{"formula": "reaction Hf(MeCp)(NH)* → Hf(MeCp)N* + H* on Hf/N-terminated HfN(100)", "xc": "RPBE//rev-vdW-DF2", "remark": "the barrier may be too low, as DFT didn't follow the whole path", "activation barrier relative to the adsorbed reactant [eV]": 1.06}